{"formula": "NdTaO4", "sg": "P21", "xc": "DFT-HSE06", "remark": "4f levels left out", "calculated min. direct gap [eV]": 5.03}
{"formula": "CaNbPt", "sg": "F4̄3m, #216", "xc": "DFT-r2SCAN", "width of the spectral range with hyperbolic behavior [eV]": 0.00, "chroma in the L*a*b* color space": 11, "L*": 77, "CIE a*": -1, "b*": 11, "lowest principal plasma energy [eV]": 2.01}